Computed values

We ran vdW-DF3-opt1 on Ag₂HgSiS₃Te(0 1 0) [Cm] (11.9 Å film) and found that its ionization potential is 5.9 eV.
When a sheet of Cu₂TeBr₆ [R3̄] (1 layer) is calculated with rVV10, the ionization potential is 5.9 eV.
When Cs₂PdHgCl₆(1 0 0) [I4/mmm] (11.1 Å film) is calculated with GGA-PBEsol, the ionization potential is 6.0 eV.
When InGeO₃(101̄0) [P3̄1m] (13.9 Å film) is calculated with r²SCAN, the ionization potential is 5.8 eV.
When ordered Ba₀.₂Sr₀.₈O(0 1 0) [C2/m] (7.3 Å film) is calculated with BEEF-vdW, the ionization potential is 3.4 eV.
When SrAu₂SnS₄(1 0 0) [I222] (16.2 Å film) is calculated with HSE03, the ionization potential is 6.1 eV.
We ran rVV10 on a sheet of ordered WS₁.₄Se₀.₆ [Cm] (2 layers) (remark: doubtful) and found that its ionization potential is 5.2 eV.
We ran GGA-PBEsol on Sn₅Se₄(0 1 0) [P2₁/c] (11.4 Å film) and found that its ionization potential is 4.3 eV.
We ran r²SCAN on TlCrOsO₆(112̄0) [P312] (7.6 Å film) and found that its ionization potential is 6.4 eV.
We ran GGA-PBEsol on a sheet of TiSn4S5Se5 (remark: doubtful: it relaxed to a cell whose proportions differ from the given one's by over 8%) and found that its ionization potential is 5.8 eV.
We ran HSE on YInSe₃(0 1 0) [P2₁/m] (8.3 Å film) and found that its ionization potential is 6.4 eV.
When the (11-20) surface of KMnSbI6 [P312] (7.6 Å film) is calculated with HSE, the ionization potential is 6.9 eV.
We ran rev-vdW-DF2 on a sheet of BiSbSe₂Te [R3m] (2 layers) and found that its ionization potential is 5.6 eV.
We ran GGA-PBEsol on the (100) surface of Ba2MgP2 [Cmc21] (6.6 Å film) and found that its ionization potential is 3.1 eV.
We ran GGA-PBEsol on La₂WN₄(0 1 0) [Fddd] (8.0 Å film) and found that its ionization potential is 4.3 eV.
We ran GGA-PBEsol on MgTl₂SiSe₄(1 0 0) [I4̄2m] (11.9 Å film) and found that its ionization potential is 5.7 eV.